First-principles data

Compound, System, Method, Remark, Quadrupole coupling C_Q of ¹⁷O [MHz], Field-gradient asymmetry η
amorphous InGaZnO4 generated with a cooling rate of 270 K/ps, "O atom (bonded to 1 In and 2 Ga; 3.41 Å from the defect) at an O vacancy holding one H (charge +1; as H on metal; the missing O was bonded to 1 In, 1 Ga and 2 Zn; nearest metals Ga at 1.9 Å, Zn at 2.0 Å, In at 2.1 Å, Zn at 2.6 Å and Ga at 3.5 Å)", DFT (r2SCAN), such values missed their lab check; a learned potential made the glass, 5.17, 0.51